First-principles data

Q: What does RPBE give for tin nitride (Sn3N4) in P31c (remark: doubtful: it includes the strain energy of another functional's geometry)?
A: The E_f is 0.48 eV/atom.

Task: estimate the rev-vdW-DF2 result for Al2SbBr in P-6m2.
Answer: E_f -0.08 eV/atom

Task: estimate the PBE result for ReO3-type tungsten trioxide.
Answer: E_f -2.13 eV/atom
As measured, WO3 (Pm-3m) has a formation enthalpy of -843 kJ/mol, or -2.18 eV/atom (ReO3 type).

Q: What does rSCAN give for PbSi3Ge4 in P3m1 (remark: doubtful: it includes the strain energy of another functional's geometry)?
A: The E_f is 0.15 eV/atom.

Task: estimate the SCAN result for Ba2LaTaO6 (barium lanthanum tantalum oxide) in Pmm2 (remark: doubtful: it includes the strain energy of another functional's geometry).
Answer: E_f -3.31 eV/atom

Task: estimate the WC result for MgCd2ZnS4 (magnesium cadmium zinc sulfide) in P3m1 (P3m1 order with 30% unlike pairs) (remark: doubtful: it includes the strain energy of another functional's geometry).
Answer: E_f -0.88 eV/atom

Q: What does PBEsol give for Tl3BiCl6 (thallium bismuth chloride) in Fm-3m?
A: The E_f is -0.92 eV/atom.

Task: estimate the SevenNet-0 (machine-learned potential) result for In2GaAlAs4 (indium gallium aluminum arsenide) in Cm.
Answer: E_f -0.31 eV/atom